First-principles data

| Compound | System | Method | Remark | Trap depth E_c − E_t (0/2-) [eV] |
|---|---|---|---|---|
| oxygen interstitial (O_i) in low-density amorphous InGaZnO4, density 5.24 g/cc | site optimized at q = 0 to a peroxide unit, with In neighbors 2.15 and 2.43 Å from one O and 2.15 and 2.23 Å from the other | hybrid DFT (HSE06) | a learned potential made the glass; not checked against measurements, and a related check on crystals missed; the RPA puts such levels lower in energy; one site in one model; includes a lasting rearrangement of the glass | 1.11 |